Simulation summary

[r2SCAN+SOC] La3Pt2Cu2Ge4 (Immm), V_La[0] center (14-fold site), 33-atom cell, chemical potentials of the pure elements (remark: doubtful: it includes the strain energy of another functional's geometry): formation energy = 4.26 eV
[MACE-MPA-0 (machine-learned potential)] Zr2Pd3NiAl2 (P3m1), V_Al[0] center (next to 3 Ni and 3 Pd), 32-atom cell, chemical potentials of the pure elements: formation energy = 2.87 eV
[DFT-PBEsol] Ca2IrPt3Si4 (P-4m2), N_i[0] center, 30-atom cell, chemical potentials of the pure elements: formation energy = 0.90 eV
[vdW-DF-cx] ordered Sn0.5Ge0.125Si0.375 (P1), V_Ge[0] center, 32-atom cell, chemical potentials of the pure elements (remark: doubtful: it includes the strain energy of another functional's geometry): formation energy = 0.77 eV